* Cd₂Mg₂S₃Te in R3m: r2SCAN elastic constant C33 88.67 GPa, elastic constant C44 14.09 GPa, ν_VRH 0.354, isotropic aggregate VP 4.419 km s⁻¹, shear sound speed (polycrystalline) 2.102 km s⁻¹, elastic-constant Debye temperature TD 236.0 K
* Bi₂Ca₂SeSr₂ in I4/mmm: r2SCAN computed lowest direct bandgap 0.925 eV